First-principles data

We ran r2SCAN with spin–orbit coupling on holes in cubic aluminum antimonide (F-43m, #216) and found that its highest power factor over relaxation time (with a coefficient of at least 100 microvolt per K, 600 K) is 18 ×10¹⁰ W/(m K² s) and its highest power factor over relaxation time (with a coefficient of at least 100 microvolt per K, 900 K) is 40 ×10¹⁰ W/(m K² s).
When monoclinic Y2ZnRhO6 (P2_1/c, #14) is calculated with PBEsol+U, the static dielectric constant is 23.1.